We ran r²SCAN+rVV10 on an unsupported 5-cation-layer HfO₂ (211) slab cleaved from the antipolar Pbca phase (indexed on a 10.0 × 5.2 × 5.0 Å cell, with 4 × (O replaced by 2 F) on each face per 89 Å² cell) (remark: not checked against measurements) and found that its surface formation energy (mean of both faces, relative to the crystal and free HF and H2O at 0 K) is 0.00 J/m2, its energy measured from bulk monoclinic (P21/c) and reservoirs of free HF and H₂O at 0 K is 24.1 meV per cation, its polymorph energy of the bulk from which the slab was cut, measured from the monoclinic (P21/c) bulk is 24.0 meV per cation, its energy of the exchange reaction between the bare film and HF, evolving H₂O, per O replaced by 2 F (negative if exothermic) is -2.287 eV, its abs. face-to-face vacuum-level offset is 0.00 eV and its IE shift vs. bare film (from bulk Ev, avg. of both faces) is 0.77 eV.
We ran one-shot HSE06 on r²SCAN+rVV10 orbitals and geometries on the 5-cation-layer CeO₂(111) slab (fluorite, Fm-3m) in vacuum (with 5 HF taken up on each face per 51 Å² cell) (remark: not checked against measurements) and found that its surface formation energy (mean of both faces, relative to the crystal and free HF at 0 K) is -0.93 J/m2, its relative energy with respect to bulk fluorite (Fm-3m) and gas-phase HF at 0 K is -297.4 meV per cation and its mean HF uptake energy per molecule, relative to the adsorbate-free film (negative if downhill) is -1.106 eV.